Computed values

HSE12s predicts that the Cs2RbI3 (100) surface (space group Immm, No. 71) (thickness t = 10.6 Å) (remark: doubtful: it includes the strain energy of another functional's geometry) has a surface energy of 0.15 J m-2. SG4 predicts that the HfZr4C5 (110) surface (space group I4/mmm, No. 139) (thickness t = 9.3 Å) (remark: doubtful: it includes the strain energy of another functional's geometry) has a surface energy of 1.92 J m-2. MEAM (force field) gives the (11-20) surface of Mn2Fe4Ni (space group R-3m) (4.8 Å film) a surface energy of 2.04 J m-2. GGA-PBEsol predicts that the Sc2PtPd (110) surface (space group Fm-3m, No. 225) (thickness t = 6.9 Å) has a surface energy of 1.35 J m-2. GAM predicts that the Ag2CuSnSe4 (100) surface (space group I-4, No. 82) (thickness t = 8.8 Å) (remark: doubtful: it includes the strain energy of another functional's geometry) has a surface energy of 0.39 J m-2. r²SCAN predicts that the (110) surface of TiTaMoIr (space group F-43m) (6.6 Å film) has a surface energy of 2.95 J m-2. SevenNet-l3i5 (machine-learned potential) gives the (001) surface of Sc3Zr2Co2 (space group C2/m) (14.9 Å film) a surface energy of 0.93 J m-2. BEEF-vdW predicts that the In4AlP3Sb2 (100) surface (space group I-4m2, No. 119) (thickness t = 8.6 Å) (remark: doubtful: it includes the strain energy of another functional's geometry) has a surface energy of 0.54 J m-2. CHGNet 0.3.0 (machine-learned potential) gives the CeAl (110) surface (space group Cmcm, No. 63) (thickness t = 20.2 Å) a surface energy of 0.71 J m-2. HISS predicts that the Ca4YSe5 (001) surface (space group I4/mmm, No. 139) (thickness t = 14.6 Å) (remark: doubtful: it includes the strain energy of another functional's geometry) has a surface energy of 0.41 J m-2. GGA-PBEsol predicts that the CrCu8 (100) surface (space group I4/mmm, No. 139) (thickness t = 7.6 Å) has a surface energy of 1.93 J m-2. HSE gives the MoRu3Al2 (110) surface (space group P4/mmm, No. 123) (thickness t = 8.4 Å) (remark: doubtful: it includes the strain energy of another functional's geometry) a surface energy of 2.63 J m-2.